First-principles data

With DFT (r2SCAN), we obtain for CrWN2 (Cm) (-0.75% biaxial strain in the (001) plane) a magnetic moment of 0.00 μB per atom.

With DFT (r2SCAN), we obtain for CoIr9Ru2 (P4/mmm, #123) ((001) in-plane biaxial strain of +2.4%) (remark: doubtful) a magnetic moment of 0.19 μB per atom.

With DFT (r2SCAN), we obtain for Ru2TaTi2V2Zr (P-4m2, #115) a magnetic moment of 0.00 μB per atom.

Calculations on thortveitite-type manganese pyrovanadate ((001) in-plane biaxial strain of -0.8%) with DFT (r2SCAN) yield a magnetic moment of 0.91 μB per atom.

With DFT (LDA), we obtain for molybdenum tetrabromide (C2/m, #12) (+1.6% strain along [001], no Poisson relaxation) a magnetic moment of 0.00 μB per atom.

With r²SCAN+D3(BJ), we obtain for C10H12Br2CuN4O2 (P-1, #2) (at p = 1 GPa) a magnetic moment of 0.03 μB per atom.

Calculations on CrPt (P4/mmm, #123) (-3% strain along [001], no Poisson relaxation) with DFT (LDA) yield a magnetic moment of 0.00 μB per atom.

With DFT (r2SCAN), we obtain for LaO6Rh2 (P-31m, #162) a magnetic moment of 0.33 μB per atom.